Calculated properties

At the r2SCAN meta-GGA level, CoIr3 (Pmm2) shows a ⟨q_Bader⟩(Co) of 0.57 e and a ⟨q_Bader⟩(Ir) of -0.19 e.

According to r2SCAN meta-GGA, LaSc (P4/mmm) has a ⟨q_Bader⟩(La) of 0.28 e and a ⟨q_Bader⟩(Sc) of -0.28 e.

According to r2SCAN+rVV10, C₉H₇ClO₂ (P2₁/c) has a ⟨q_Bader⟩(C) of 0.19 e, a ⟨q_Bader⟩(H) of 0.15 e, a ⟨q_Bader⟩(O) of -1.24 e and a ⟨q_Bader⟩(Cl) of -0.27 e.

At the r2SCAN meta-GGA level, HoRu₃B₂ (P6/mmm) shows a ⟨q_Bader⟩(Ho) of 1.59 e, a ⟨q_Bader⟩(Ru) of -0.33 e and a ⟨q_Bader⟩(B) of -0.30 e.

At the r2SCAN meta-GGA level, Ag₂Sc₂ZrS₆ (P-31m) shows a ⟨q_Bader⟩(Ag) of 0.52 e, a ⟨q_Bader⟩(Sc) of 1.85 e, a ⟨q_Bader⟩(Zr) of 2.19 e and a ⟨q_Bader⟩(S) of -1.15 e.

At the r2SCAN meta-GGA level, MgCu₅ (C2/m) shows a ⟨q_Bader⟩(Mg) of 1.58 e and a ⟨q_Bader⟩(Cu) of -0.32 e.

At the r2SCAN meta-GGA level, Sc₅MgIr₄ (P4/mmm) shows a ⟨q_Bader⟩(Sc) of 1.55 e and a ⟨q_Bader⟩(Ir) of -1.88 e.

According to r2SCAN+rVV10, BiPt₂Se₃ (P-3m1) has a ⟨q_Bader⟩(Bi) of 0.75 e, a ⟨q_Bader⟩(Pt) of -0.11 e and a ⟨q_Bader⟩(Se) of -0.17 e.

At the r2SCAN+rVV10 level, Ba₂InGaN (P2₁/m) shows a ⟨q_Bader⟩(Ba) of 1.28 e, a ⟨q_Bader⟩(In) of -0.82 e, a ⟨q_Bader⟩(Ga) of -0.04 e and a ⟨q_Bader⟩(N) of -1.70 e.

At the r2SCAN+rVV10 level, Rb2YBiTe4 (P2/m) shows a ⟨q_Bader⟩(Rb) of 0.77 e, a ⟨q_Bader⟩(Y) of 1.89 e, a ⟨q_Bader⟩(Bi) of 0.91 e and a ⟨q_Bader⟩(Te) of -1.09 e.

According to r2SCAN meta-GGA, Ca₃Cu₂Ag₄ (C2/m) has a ⟨q_Bader⟩(Ca) of 1.39 e, a ⟨q_Bader⟩(Cu) of -0.57 e and a ⟨q_Bader⟩(Ag) of -0.76 e.

At the r2SCAN+rVV10 level, Sb₄O₂S₃ (P-1) shows a ⟨q_Bader⟩(Sb) of 1.29 e, a ⟨q_Bader⟩(O) of -1.27 e and a ⟨q_Bader⟩(S) of -0.88 e.

At the r2SCAN+rVV10 level, Mg₂Te₃ (C2/c) shows a ⟨q_Bader⟩(Mg) of 1.62 e and a ⟨q_Bader⟩(Te) of -1.08 e.

According to r2SCAN meta-GGA, Nb6SbTe (Pm-3) has a ⟨q_Bader⟩(Nb) of 0.38 e, a ⟨q_Bader⟩(Sb) of -1.11 e and a ⟨q_Bader⟩(Te) of -1.19 e.

According to r2SCAN meta-GGA, MgScTiS4 (Imma) has a ⟨q_Bader⟩(Mg) of 1.68 e, a ⟨q_Bader⟩(Sc) of 1.89 e, a ⟨q_Bader⟩(Ti) of 1.75 e and a ⟨q_Bader⟩(S) of -1.33 e.

At the r2SCAN+rVV10 level, MgCdSe2 (Pmn21) shows a ⟨q_Bader⟩(Mg) of 1.67 e, a ⟨q_Bader⟩(Cd) of 0.79 e and a ⟨q_Bader⟩(Se) of -1.23 e.

According to r2SCAN+rVV10, K₂PdP₂S₆ (Pnma) has a ⟨q_Bader⟩(K) of 0.85 e, a ⟨q_Bader⟩(Pd) of 0.32 e, a ⟨q_Bader⟩(P) of 1.44 e and a ⟨q_Bader⟩(S) of -0.82 e.

At the r2SCAN meta-GGA level, Co₅Zn₂AlB₂ (P4/mbm) shows a ⟨q_Bader⟩(Co) of -0.48 e, a ⟨q_Bader⟩(Zn) of 0.53 e, a ⟨q_Bader⟩(Al) of 1.94 e and a ⟨q_Bader⟩(B) of -0.29 e.

At the r2SCAN+U level, CuNiCoO₄ (C2/m) shows a ⟨q_Bader⟩(Cu) of 1.17 e, a ⟨q_Bader⟩(Ni) of 1.44 e, a ⟨q_Bader⟩(Co) of 1.52 e and a ⟨q_Bader⟩(O) of -1.03 e.

According to r2SCAN meta-GGA, Y₇Mg (Fm-3m) has a ⟨q_Bader⟩(Mg) of -1.12 e.

At the r2SCAN meta-GGA level, K₂InNpO₆ (Fm-3m) shows a ⟨q_Bader⟩(K) of 0.86 e, a ⟨q_Bader⟩(In) of 2.02 e, a ⟨q_Bader⟩(Np) of 2.92 e and a ⟨q_Bader⟩(O) of -1.11 e.

According to r2SCAN+rVV10, K₆HgO₂ (P-31m) has a ⟨q_Bader⟩(K) of 0.70 e, a ⟨q_Bader⟩(Hg) of -1.18 e and a ⟨q_Bader⟩(O) of -1.51 e.

According to r2SCAN+U, MnCrO4 (P21/c) has a ⟨q_Bader⟩(Mn) of 1.68 e, a ⟨q_Bader⟩(Cr) of 2.21 e and a ⟨q_Bader⟩(O) of -0.97 e.

At the r2SCAN meta-GGA level, Ba2CaPt2 (P4/mbm) shows a ⟨q_Bader⟩(Ba) of 1.15 e, a ⟨q_Bader⟩(Ca) of 0.94 e and a ⟨q_Bader⟩(Pt) of -1.62 e.

At the r2SCAN meta-GGA level, La₅PdGe₂ (Pbam) shows a ⟨q_Bader⟩(La) of 1.16 e, a ⟨q_Bader⟩(Pd) of -1.95 e and a ⟨q_Bader⟩(Ge) of -1.93 e.

According to r2SCAN+rVV10, C₁₀H₈O₄ (P-1) has a ⟨q_Bader⟩(C) of 0.32 e, a ⟨q_Bader⟩(H) of 0.21 e and a ⟨q_Bader⟩(O) of -1.22 e.

At the r2SCAN meta-GGA level, Y₄PdPt₃ (Pmm2) shows a ⟨q_Bader⟩(Y) of 1.73 e, a ⟨q_Bader⟩(Pd) of -1.47 e and a ⟨q_Bader⟩(Pt) of -1.81 e.

At the r2SCAN meta-GGA level, Pd₂US₄ (I4₁/a) shows a ⟨q_Bader⟩(Pd) of 0.41 e, a ⟨q_Bader⟩(U) of 2.16 e and a ⟨q_Bader⟩(S) of -0.75 e.

At the r2SCAN meta-GGA level, Sr3Al3NbSi2O14 (P321) shows a ⟨q_Bader⟩(Sr) of 1.68 e, a ⟨q_Bader⟩(Al) of 2.57 e, a ⟨q_Bader⟩(Nb) of 2.93 e, a ⟨q_Bader⟩(Si) of 3.31 e and a ⟨q_Bader⟩(O) of -1.59 e.

At the r2SCAN meta-GGA level, Sc₄Pt₃Au (R-3m) shows a ⟨q_Bader⟩(Sc) of 1.68 e, a ⟨q_Bader⟩(Pt) of -1.76 e and a ⟨q_Bader⟩(Au) of -1.45 e.

At the r2SCAN meta-GGA level, CaCu5-type YNi₅ shows a ⟨q_Bader⟩(Y) of 1.74 e and a ⟨q_Bader⟩(Ni) of -0.35 e.

According to r2SCAN meta-GGA, SrGdFe4C4 (P4/mmm) has a ⟨q_Bader⟩(Sr) of 1.37 e, a ⟨q_Bader⟩(Gd) of 1.58 e, a ⟨q_Bader⟩(Fe) of 0.56 e and a ⟨q_Bader⟩(C) of -1.30 e.